| Compound | Space group | System | Theory | Remark | Result | lab value |
|---|---|---|---|---|---|---|
| ordered Sn0.25Si0.75O2 | C2, no. 5 | - | PBE | - | average electron effective mass 0.76 m₀ | - |
| Zr2Ir3Pt3B2 | P4mm | - | PBE | - | calculated density 15.02 g/cc; ⟨dNN⟩ 2.234 Å; cell parameter a 3.972 Å; cell parameter along the c axis 9.571 Å; average first-shell bond length around the Zr site 3.001 Å | - |
| PtMo2TiS8 | P3m1, no. 156 | +2% biaxial strain in the (0001) plane | optB88-vdW | - | theoretical band gap 0.0 eV | - |
| Sr2SbNbO6 | I4/m | - | PBEsol | - | theoretical band gap 1.2 eV | - |
| NbBiPb2O6 | P4/mmm, no. 123 | - | PBEsol | - | mean density of states in a window of roughly ±0.2 eV centred on EF 0.198 states/eV per atom | - |
| δ-WN | - | +3.6% uniaxial strain along [1-100], other dimensions held | LDA | - | mean density of states in a window of roughly ±0.2 eV centred on EF 0.512 states/eV per atom; mean carrier speed at the Fermi energy 6.989 10⁵ m/s; stress along the uniaxial loading direction (positive for tension) 22.67 GPa | - |
| SnMn2W | Fm-3m, no. 225 | - | PBE | doubtful | mean density of states in a window of roughly ±0.2 eV centred on EF 0.310 states/eV per atom | - |
| MoGe | P213, no. 198 | -1% biaxial strain in the (001) plane | MACE-MPA-0 (machine-learned potential) | - | cell volume per atom 16 A^3/atom | - |
| Sr3Mn2O8 | R-3m | - | PBEsol+U | - | average electron effective mass 1.63 m₀ | - |
| SnHfS4 | P3m1, no. 156 | - | HSE06@PBE | - | theoretical minimum direct band gap 2.686 eV | - |
| InCuLa4O8 | C2/m, no. 12 | - | PBEsol | - | cell volume per atom 15 A^3/atom | - |
| RuFeTe2Se2 | P2/m | +0.5% biaxial strain in the (100) plane | PET-OMat-S (machine-learned potential) | - | cell volume per atom 20 A^3/atom | - |
| CrHfEuKO6 | F-43m, no. 216 | - | PET-OMat-S (machine-learned potential) | without LO-TO splitting | highest-frequency Γ mode without LO–TO splitting 787 cm-1 | - |
| PdCoRuSi6 | I4mm, no. 107 | +2.4% biaxial strain in the (110) plane | PET-OMat-S (machine-learned potential) | - | ΔE vs. the undeformed cell 7.750 meV/atom; avg. in-plane stress (+ = tension) 3.742 GPa | - |
| Zr4Al2CN | P312 | - | PBEsol | - | formation enthalpy -1.0 eV atom⁻¹ | - |
| GaAl2NSb2 | P3m1 | - | PET-MAD-S 1.6 (machine-learned potential) | without LO-TO splitting | highest-frequency Γ mode without LO–TO splitting 590 cm-1 | - |
| ordered Sc0.5In0.5N | R-3m, no. 166 | - | PBE | - | cell volume per atom 12 A^3/atom | - |
| hcp Cu | P63/mmc | - | PBEsol | - | mean density of states in a window of roughly ±0.2 eV centred on EF 0.312 states/eV per atom; mean carrier speed at the Fermi energy 9.899 10⁵ m/s | - |
| ordered In0.5Ga0.25Al0.25As | Pmm2, no. 25 | +3.6% shear strain between [100] and [001] | PBEsol | doubtful: the gap is so narrow that the bands may be crossed or inverted | theoretical band gap 0.1 eV | - |
| ordered NiP0.5As0.5 | C2/m, no. 12 | - | MACE-MPA-0 (machine-learned potential) | - | K0 132 GPa | - |
| gamma-CuTi | - | - | LDA | - | mean density of states in a window of roughly ±0.2 eV centred on EF 0.586 states/eV per atom; mean carrier speed at the Fermi energy 4.087 10⁵ m/s | - |
| rock-salt GeS | Fm-3m | - | rev-vdW-DF2 | - | formation enthalpy -0.4 eV atom⁻¹ | GeS (orthorhombic, Pnma): formation enthalpy -69 kJ/mol |
| ordered Ta0.25Nb0.75N | Pmm2, no. 25 | - | PET-OMAD-S (machine-learned potential) | - | cell volume per atom 11 A^3/atom | - |
| PbS | - | freestanding sheet | CHGNet 0.3.0 (machine-learned potential) | - | in-plane ⟨Y2D⟩ 17.07 N/m | - |